r2SCAN predicts that tetragonal ordered Hf0.2Ti0.8N [I4/m] has an atomic volume of 10 Å^3/atom.